Calculated properties

Calculations on TaAu<sub>2</sub>Pd in Pmmn, orthorhombic with PET-OMat-S (machine-learned potential) yield a shear modulus (Hill average) of 61.29 GPa, a Young's modulus (Hill average) of 165.8 GPa, a Poisson's ratio (Hill average) of 0.353, a longitudinal speed of sound in a polycrystal of 4.013 km/s, a transverse speed of sound in a polycrystal of 1.914 km/s and an elastic Debye temperature of 249.7 K.
Calculations on Hf2MnFeIr2Al2 in P-4m2 with PET-OMat-S (machine-learned potential) yield a shear modulus (Hill average) of 89.92 GPa, a Young's modulus (Hill average) of 232.8 GPa, an elastic constant C11 of 309.4 GPa, an elastic constant C12 of 130.1 GPa, an elastic constant C13 of 128.0 GPa and an elastic constant C33 of 310.8 GPa.